Calculated properties

Task: estimate the GGA-PBEsol result for hexagonal CuCNS (space group P63mc, No. 186) (biaxially strained by -1% in the (10-10) plane).
Answer: energy relative to the unstrained cell 1.492 meV/atom and mean in-plane stress, positive in tension -1.439 GPa

Task: estimate the vdW-DF3-opt1 result for monoclinic Y2H2SeS3 (space group Pm, No. 6) (uniaxial strain ε = +0.75% along [010]).
Answer: energy relative to the unstrained cell 0.250 meV/atom and uniaxial stress, positive in tension 0.551 GPa

Task: estimate the GGA-PBEsol result for trigonal MgKPCl6 (space group P312, No. 149) (biaxially strained by +1.2% in the (10-10) plane).
Answer: energy relative to the unstrained cell 0.697 meV/atom and mean in-plane stress, positive in tension 0.342 GPa

Task: estimate the r²SCAN result for orthorhombic ZnMgO2 (space group Pmmn, No. 59) (biaxially strained by +2% in the (100) plane).
Answer: energy relative to the unstrained cell 8.246 meV/atom and mean in-plane stress, positive in tension 6.909 GPa

Task: estimate the PET-OMAD-S (machine-learned potential) result for monoclinic Be4Si3CN8 (space group C2, No. 5) (uniaxial strain ε = -3.6% along [001]).
Answer: energy relative to the unstrained cell 16.02 meV/atom and uniaxial stress, positive in tension -17.97 GPa

Q: What does GGA-PBEsol give for delafossite InAgO2 (uniaxial strain ε = -3% along [11-20])?
A: The energy relative to the unstrained cell is 5.668 meV/atom and the uniaxial stress, positive in tension is -4.190 GPa.

Q: What does r²SCAN give for trigonal YLaO3 (space group P-3m1, No. 164) (uniaxial strain ε = +2% along [0001])?
A: The energy relative to the unstrained cell is 1.899 meV/atom and the uniaxial stress, positive in tension is 2.213 GPa.

Task: estimate the AM05 result for beta-NbNO ((010) plane strained biaxially by +1.5%, remaining dimensions unchanged).
Answer: energy relative to the unstrained cell 7.667 meV/atom and mean in-plane stress, positive in tension 8.059 GPa